DFT results

Formula; Space group; Method; Remark; Pugh's ratio B/G; Longitudinal sound velocity [km s⁻¹]; Shear sound velocity [km s⁻¹]; Average speed of sound [km s⁻¹]; Θ_D [K]; Minimum lattice thermal conductivity [W/(m·K)]
Mn3Cr3O8; C2/m; r2SCAN+U; -; 2.95; 7.30; 3.53; 3.96; 533; 1.6
NbNi3Pd2; Cmmm; r2SCAN meta-GGA; metallic, and in good metals electrons carry most of the heat; 2.52; 5.60; 2.85; 3.20; 404; 1.1
Lu2Ni2Al; Immm; r2SCAN meta-GGA; metallic, and in good metals electrons carry most of the heat; 2.34; 4.23; 2.21; 2.47; 283; 0.71
CoZr3S6; R-3; r2SCAN meta-GGA; metallic, and in good metals electrons carry most of the heat; 1.53; 5.36; 3.17; 3.51; 386; 0.89